DFT (r2SCAN) gives pyrochlore erbium stannate a density of 8.25 g/cm3 and an E_compound − E_competing phases of -47 meV/atom.
DFT (r2SCAN) gives the (010) surface of strontium hafnium oxide Sr2HfO4 (space group Pbca, orthorhombic) a surface energy σ of 1.08 J m⁻².
DFT (r2SCAN) gives the sodium nickel vanadium oxide NaNiVO4 (space group Imma, orthorhombic) a Wulff-averaged surface energy of 0.86 J m⁻², a relative area of the most exposed facet family in the Wulff construction of 39 %, a flatness of the crystal's equilibrium form of 1, an elongation ratio of the Wulff shape of 1.02, a sphericity of the equilibrium crystal shape of 0.92 and a formation energy E_f of 5 nm NPs of -2.022 eV atom⁻¹.
DFT (r2SCAN) gives the cesium copper chloride CsCuCl2 (space group I4/mcm, tetragonal) an atomic volume of 33.1 Å³/atom.
r²SCAN+U+rVV10 gives Cs2W2O7 (space group Cmce) a net spin moment of 0.00 μ_B/atom.
DFT (r2SCAN) gives the lithium copper oxide LiCu4O5 (space group I4/m, tetragonal) (spin polarization neglected) a density of 5.67 g/cm3, an atomization energy per atom of 3.99 eV atom⁻¹ and a N(EF) of 0.431 per eV per atom.
DFT (PBEsol) gives the (210) surface of palladium iridium oxide Pd2IrO6 (space group P42/mnm, tetragonal) a surface energy σ of 1.24 J m⁻².
DFT (r2SCAN) gives the (310) surface of titanium cobalt antimonide Ti5CoSb2 (space group I4/mcm, tetragonal) a surface energy σ of 1.40 J m⁻².